Computed values

crystal; space group; case; functional; valence band maximum below the vacuum level [eV]
ordered HfS0.5Se1.5; -; 2D sheet; DFT (PBEsol); 5.58
monoclinic Ga2SeTe2(010) slab; No. 9; film thickness 10.5 Å; DFT (PBEsol); 5.06
ordered ZrS1.5Se0.5; -; 2D sheet; hybrid DFT (HSE06); 6.76
rhombohedral Al2NP(11-20) slab; No. 160; film thickness 8.7 Å; DFT (PBEsol); 4.99
rhombohedral LaRbSe2(11-20) slab; No. 166; film thickness 8.8 Å; hybrid DFT (HSE06); 4.90
monoclinic ordered Hf0.75Zr0.25Se1.5Te0.5; No. 8; 2D sheet, 2-layer stack; HISS+SOC; 5.47
ScSb; P63/mmc; (11-20) surface, 6.1 Å film; mBEEF; 4.44
Na3NbSe4; I-43m; (001) surface, 14.7 Å film; DFT (PBEsol); 5.70
tetragonal KSe2Tl(101) slab; No. 140; film thickness 13.2 Å; r2SCAN+D3(BJ)-ATM; 5.15
rhombohedral BaBi2Li4(10-11) slab; No. 166; film thickness 12.4 Å; SCAN+rVV10; 3.28
Tl2TiO3; Pnma; (100) surface, 6.3 Å film; N12-SX; 5.58
orthorhombic ordered Cd0.8Zn0.2S0.8Se0.2(010) slab; No. 44; film thickness 6.1 Å; vdW-DF-C09; 5.58
orthorhombic CaPPt(110) slab; No. 26; film thickness 7.7 Å; DFT (r2SCAN); 3.42
CeTi2O6; P-31m; (11-20) surface, 5.1 Å film; hybrid DFT (HSE06); 7.88
hexagonal CScSeY(11-20) slab; No. 186; film thickness 3.6 Å; DFT (PBEsol); 3.85
SrCuNiF6; C2; (100) surface, 10.8 Å film; DFT (PBEsol); 6.13